[rev-vdW-DF2] dissociation of adsorbed CH3CCCCH3 into adsorbed CH3CCCCH2 and H on the Co/Si-terminated CoSi2(110) surface: C-H distance in the transition state (breaking bond) = 1.56 Å, magnitude of the transition state's imaginary frequency (rigid slab) = 815 cm-1, net Bader charge on the adsorbate in the transition state = -2.09 e, zero-point correction to the forward barrier = -0.13 eV
[HSE06 + Boltzmann transport with a constant mean free path] rhombohedral Ni3Se2 [No. 155], crystal structure from r2SCAN (remark: the same calculation in r2SCAN missed its lab check): ordinary weak-field Hall coefficient at 295 K (negative if electron-like) (field along a) = -1.46 ×10⁻¹⁰ m³/C, ordinary weak-field Hall coefficient at 295 K (negative if electron-like) (field along c) = -1.65 ×10⁻¹⁰ m³/C, ordinary weak-field Hall coefficient at 295 K (negative if electron-like) (averaged over directions) = -1.52 ×10⁻¹⁰ m³/C